Calculated properties

formula, symmetry, case, theory, remark, result
Ir2LaAs2, P4/nmm, DFT-r2SCAN optimised crystal structure, LAK + Boltzmann transport with a constant mean free path, the same calculation in r2SCAN missed its lab check, "ordinary Hall coefficient R0 at 295 K in a weak field parallel to a (negative for electron-like carriers) 2.00 ×10⁻¹⁰ m³/C; low-field ordinary Hall coefficient RH at 295 K for B ∥ c 5.21 ×10⁻¹⁰ m³/C; ordinary Hall coefficient R0 in the weak-field limit at 295 K, averaged over directions (negative for electron-like carriers) 3.07 ×10⁻¹⁰ m³/C"
kotulskite (PdTe), P63/mmc, r2SCAN structure, LAK + Boltzmann transport with a constant mean free path, the same calculation in r2SCAN missed its lab check; the mean Hall coefficient's sign depends on the scattering that is assumed, "ordinary Hall coefficient R0 at 295 K in a weak field parallel to a (negative for electron-like carriers) -0.686 ×10⁻¹⁰ m³/C; low-field ordinary Hall coefficient RH at 295 K for B ∥ c -3.67 ×10⁻¹⁰ m³/C; ordinary Hall coefficient R0 in the weak-field limit at 295 K, averaged over directions (negative for electron-like carriers) -1.68 ×10⁻¹⁰ m³/C"
AlYSi, Cmcm, "r2SCAN cell and atomic positions, with b > c > a", r²SCAN+SOC + Boltzmann transport with a constant mean free path, the same calculation in r2SCAN missed its lab check; the mean Hall coefficient's sign depends on the scattering that is assumed; so anisotropic that a polycrystal's value can lie far from the mean, "ordinary Hall coefficient R0 at 295 K in a weak field parallel to a (negative for electron-like carriers) -0.788 ×10⁻¹⁰ m³/C; 295 K ordinary Hall coeff. (low field, B along b, − for electrons, + for holes) -0.195 ×10⁻¹⁰ m³/C; low-field ordinary Hall coefficient RH at 295 K for B ∥ c 5.61 ×10⁻¹⁰ m³/C; ordinary Hall coefficient R0 in the weak-field limit at 295 K, averaged over directions (negative for electron-like carriers) 1.54 ×10⁻¹⁰ m³/C"
SnNi2Y2, Immm, "r2SCAN-relaxed structure, a < b < c", PBEsol + Boltzmann transport with a constant mean free path, the same calculation in r2SCAN missed its lab check; a component's sign depends on the scattering that is assumed, "ordinary Hall coefficient R0 at 295 K in a weak field parallel to a (negative for electron-like carriers) -2.13 ×10⁻¹⁰ m³/C; 295 K ordinary Hall coeff. (low field, B along b, − for electrons, + for holes) -2.90 ×10⁻¹⁰ m³/C; low-field ordinary Hall coefficient RH at 295 K for B ∥ c -0.620 ×10⁻¹⁰ m³/C; ordinary Hall coefficient R0 in the weak-field limit at 295 K, averaged over directions (negative for electron-like carriers) -1.88 ×10⁻¹⁰ m³/C"
lanthanum hexaboride, Pm-3m, DFT-r2SCAN optimised crystal structure, r²SCAN+SOC + Boltzmann transport with a constant relaxation time, the same calculation in r2SCAN missed its lab check on Hall coefficients for a constant mean free path, "normal Hall coefficient at 295 K (low field, negative for n-type conduction) -3.67 ×10⁻¹⁰ m³/C"
ZnMgY, P-62m, DFT-r2SCAN optimised crystal structure, HSE06 + Boltzmann transport with a constant relaxation time, the same calculation in r2SCAN missed its lab check on Hall coefficients for a constant mean free path; so anisotropic that a polycrystal's value can lie far from the mean, "ordinary Hall coefficient R0 at 295 K in a weak field parallel to a (negative for electron-like carriers) 1.71 ×10⁻¹⁰ m³/C; low-field ordinary Hall coefficient RH at 295 K for B ∥ c 13.8 ×10⁻¹⁰ m³/C; ordinary Hall coefficient R0 in the weak-field limit at 295 K, averaged over directions (negative for electron-like carriers) 5.72 ×10⁻¹⁰ m³/C"
filled skutterudite Pt4BaGe12, -, DFT-r2SCAN optimised crystal structure, PBEsol + Boltzmann transport with a constant mean free path, the same calculation in r2SCAN missed its lab check, "normal Hall coefficient at 295 K (low field, negative for n-type conduction) 4.99 ×10⁻¹⁰ m³/C"
Zr5SiSb3, P6_3/mcm, DFT-r2SCAN optimised crystal structure, PBEsol + Boltzmann transport with a constant mean free path, the same calculation in r2SCAN missed its lab check, "ordinary Hall coefficient R0 at 295 K in a weak field parallel to a (negative for electron-like carriers) -19.3 ×10⁻¹⁰ m³/C; low-field ordinary Hall coefficient RH at 295 K for B ∥ c -1.78 ×10⁻¹⁰ m³/C; ordinary Hall coefficient R0 in the weak-field limit at 295 K, averaged over directions (negative for electron-like carriers) -13.4 ×10⁻¹⁰ m³/C"
In4Rh2Hf5, Pbam, "r2SCAN cell and atomic positions, with b > a > c", r²SCAN+SOC + Boltzmann transport with a constant relaxation time, the same calculation in r2SCAN missed its lab check on Hall coefficients for a constant mean free path; the mean Hall coefficient's sign depends on the scattering that is assumed; may not be converged; so anisotropic that a polycrystal's value can lie far from the mean, "ordinary Hall coefficient R0 at 295 K in a weak field parallel to a (negative for electron-like carriers) -3.35 ×10⁻¹⁰ m³/C; 295 K ordinary Hall coeff. (low field, B along b, − for electrons, + for holes) -1.41 ×10⁻¹⁰ m³/C; low-field ordinary Hall coefficient RH at 295 K for B ∥ c 15.8 ×10⁻¹⁰ m³/C; ordinary Hall coefficient R0 in the weak-field limit at 295 K, averaged over directions (negative for electron-like carriers) 3.70 ×10⁻¹⁰ m³/C"
Al6Fe, Cmcm, "structure optimized with r2SCAN, axes chosen so that c > a > b", LAK + Boltzmann transport with a constant mean free path, the same calculation in r2SCAN missed its lab check; a component's sign depends on the scattering that is assumed; so anisotropic that a polycrystal's value can lie far from the mean, "ordinary Hall coefficient R0 at 295 K in a weak field parallel to a (negative for electron-like carriers) -0.651 ×10⁻¹⁰ m³/C; 295 K ordinary Hall coeff. (low field, B along b, − for electrons, + for holes) -6.09 ×10⁻¹⁰ m³/C; low-field ordinary Hall coefficient RH at 295 K for B ∥ c 12.4 ×10⁻¹⁰ m³/C; ordinary Hall coefficient R0 in the weak-field limit at 295 K, averaged over directions (negative for electron-like carriers) 1.87 ×10⁻¹⁰ m³/C"
Rb2Au3, Immm, "r2SCAN structure, axes a < b < c", r²SCAN+SOC + Boltzmann transport with a constant relaxation time, the same calculation in r2SCAN missed its lab check on Hall coefficients for a constant mean free path; so anisotropic that a polycrystal's value can lie far from the mean, "ordinary Hall coefficient R0 at 295 K in a weak field parallel to a (negative for electron-like carriers) -4.32 ×10⁻¹⁰ m³/C; 295 K ordinary Hall coeff. (low field, B along b, − for electrons, + for holes) -4.36 ×10⁻¹⁰ m³/C; low-field ordinary Hall coefficient RH at 295 K for B ∥ c 0.706 ×10⁻¹⁰ m³/C; ordinary Hall coefficient R0 in the weak-field limit at 295 K, averaged over directions (negative for electron-like carriers) -2.66 ×10⁻¹⁰ m³/C"
Ni2CaSi, P6_3/mmc, DFT-r2SCAN optimised crystal structure, LAK + Boltzmann transport with a constant mean free path, the same calculation in r2SCAN missed its lab check; so anisotropic that a polycrystal's value can lie far from the mean, "ordinary Hall coefficient R0 at 295 K in a weak field parallel to a (negative for electron-like carriers) -2.25 ×10⁻¹⁰ m³/C; low-field ordinary Hall coefficient RH at 295 K for B ∥ c 1.26 ×10⁻¹⁰ m³/C; ordinary Hall coefficient R0 in the weak-field limit at 295 K, averaged over directions (negative for electron-like carriers) -1.08 ×10⁻¹⁰ m³/C"
Bi2Ni3S2, C2/m, "r2SCAN-relaxed structure, c < b < a", LAK + Boltzmann transport with a constant relaxation time, the same calculation in r2SCAN missed its lab check on Hall coefficients for a constant mean free path, "ordinary Hall coefficient R0 in the weak-field limit at 295 K, averaged over directions (negative for electron-like carriers) 3.81 ×10⁻¹⁰ m³/C"
CsCl-type AlSc, -, -, RPBE + Boltzmann transport with electron-phonon scattering, the same calculation in r2SCAN missed its lab check on Hall coefficients for a constant mean free path, "normal Hall coefficient at 295 K (low field, negative for n-type conduction) -0.792 ×10⁻¹⁰ m³/C; 295 K carrier Hall mobility (phonon scattering only) 4.7 cm² V⁻¹ s⁻¹"
OsHfGe, P-62m, DFT-r2SCAN optimised crystal structure, PBEsol + Boltzmann transport with a constant relaxation time, the same calculation in r2SCAN missed its lab check on Hall coefficients for a constant mean free path; a component's sign depends on the scattering that is assumed; so anisotropic that a polycrystal's value can lie far from the mean, "ordinary Hall coefficient R0 at 295 K in a weak field parallel to a (negative for electron-like carriers) 0.631 ×10⁻¹⁰ m³/C; low-field ordinary Hall coefficient RH at 295 K for B ∥ c -19.5 ×10⁻¹⁰ m³/C; ordinary Hall coefficient R0 in the weak-field limit at 295 K, averaged over directions (negative for electron-like carriers) -6.09 ×10⁻¹⁰ m³/C"
dimagnesium plumbide, Pnma, "structure optimized with r2SCAN, axes chosen so that c > a > b", r²SCAN + Boltzmann transport with a constant relaxation time, this method missed its lab check on Hall coefficients for a constant mean free path; a component's sign depends on the scattering that is assumed, "ordinary Hall coefficient R0 at 295 K in a weak field parallel to a (negative for electron-like carriers) -3.56 ×10⁻¹⁰ m³/C; 295 K ordinary Hall coeff. (low field, B along b, − for electrons, + for holes) -19.9 ×10⁻¹⁰ m³/C; low-field ordinary Hall coefficient RH at 295 K for B ∥ c -5.83 ×10⁻¹⁰ m³/C; ordinary Hall coefficient R0 in the weak-field limit at 295 K, averaged over directions (negative for electron-like carriers) -9.78 ×10⁻¹⁰ m³/C"
RuHfSi, Ima2, "r2SCAN cell and atomic positions, with b > a > c", LAK + Boltzmann transport with a constant mean free path, the same calculation in r2SCAN missed its lab check; so anisotropic that a polycrystal's value can lie far from the mean, "ordinary Hall coefficient R0 at 295 K in a weak field parallel to a (negative for electron-like carriers) 14.0 ×10⁻¹⁰ m³/C; 295 K ordinary Hall coeff. (low field, B along b, − for electrons, + for holes) 4.83 ×10⁻¹⁰ m³/C; low-field ordinary Hall coefficient RH at 295 K for B ∥ c -3.25 ×10⁻¹⁰ m³/C; ordinary Hall coefficient R0 in the weak-field limit at 295 K, averaged over directions (negative for electron-like carriers) 5.20 ×10⁻¹⁰ m³/C"
Cu2La, P6/mmm, DFT-r2SCAN optimised crystal structure, PBEsol + Boltzmann transport with a constant mean free path, the same calculation in r2SCAN missed its lab check; the mean Hall coefficient's sign depends on the scattering that is assumed, "ordinary Hall coefficient R0 at 295 K in a weak field parallel to a (negative for electron-like carriers) 0.365 ×10⁻¹⁰ m³/C; low-field ordinary Hall coefficient RH at 295 K for B ∥ c -0.044 ×10⁻¹⁰ m³/C; ordinary Hall coefficient R0 in the weak-field limit at 295 K, averaged over directions (negative for electron-like carriers) 0.228 ×10⁻¹⁰ m³/C"
YNiSn, Pnma, "r2SCAN structure, axes b < a < c", r²SCAN + Boltzmann transport with a constant relaxation time, this method missed its lab check on Hall coefficients for a constant mean free path; so anisotropic that a polycrystal's value can lie far from the mean, "ordinary Hall coefficient R0 at 295 K in a weak field parallel to a (negative for electron-like carriers) 7.47 ×10⁻¹⁰ m³/C; 295 K ordinary Hall coeff. (low field, B along b, − for electrons, + for holes) -0.483 ×10⁻¹⁰ m³/C; low-field ordinary Hall coefficient RH at 295 K for B ∥ c 4.09 ×10⁻¹⁰ m³/C; ordinary Hall coefficient R0 in the weak-field limit at 295 K, averaged over directions (negative for electron-like carriers) 3.69 ×10⁻¹⁰ m³/C"
Pd2Mg, Pnma, "structure optimized with r2SCAN, axes chosen so that c > a > b", HSE06 + Boltzmann transport with a constant relaxation time, the same calculation in r2SCAN missed its lab check on Hall coefficients for a constant mean free path; so anisotropic that a polycrystal's value can lie far from the mean, "ordinary Hall coefficient R0 at 295 K in a weak field parallel to a (negative for electron-like carriers) -4.52 ×10⁻¹⁰ m³/C; 295 K ordinary Hall coeff. (low field, B along b, − for electrons, + for holes) -2.91 ×10⁻¹⁰ m³/C; low-field ordinary Hall coefficient RH at 295 K for B ∥ c -1.85 ×10⁻¹⁰ m³/C; ordinary Hall coefficient R0 in the weak-field limit at 295 K, averaged over directions (negative for electron-like carriers) -3.10 ×10⁻¹⁰ m³/C"
InRhY, P-62m, DFT-r2SCAN optimised crystal structure, r²SCAN + Boltzmann transport with a constant mean free path, this method missed its lab check; so anisotropic that a polycrystal's value can lie far from the mean, "ordinary Hall coefficient R0 at 295 K in a weak field parallel to a (negative for electron-like carriers) -1.50 ×10⁻¹⁰ m³/C; low-field ordinary Hall coefficient RH at 295 K for B ∥ c -2.35 ×10⁻¹⁰ m³/C; ordinary Hall coefficient R0 in the weak-field limit at 295 K, averaged over directions (negative for electron-like carriers) -1.78 ×10⁻¹⁰ m³/C"
NaTl-type LiZn, Fd-3m, r2SCAN structure, r²SCAN + Boltzmann transport with a constant mean free path, this method missed its lab check, "normal Hall coefficient at 295 K (low field, negative for n-type conduction) 0.508 ×10⁻¹⁰ m³/C"
IrBaP, P2_13, DFT-r2SCAN optimised crystal structure, LAK + Boltzmann transport with a constant mean free path, the same calculation in r2SCAN missed its lab check, "normal Hall coefficient at 295 K (low field, negative for n-type conduction) 9.59 ×10⁻¹⁰ m³/C"
B2 TiRh, Pm-3m, r2SCAN structure, PBEsol + Boltzmann transport with a constant mean free path, the same calculation in r2SCAN missed its lab check; the lattice has imaginary phonons at 295 K in one or more functionals, "normal Hall coefficient at 295 K (low field, negative for n-type conduction) -1.05 ×10⁻¹⁰ m³/C"